Simulation summary

formula & symmetry & functional & volume [Å³/atom] \\
\hline
Ga2Ge3Bi5 & P1 & r²SCAN+rVV10 & 28.8 \\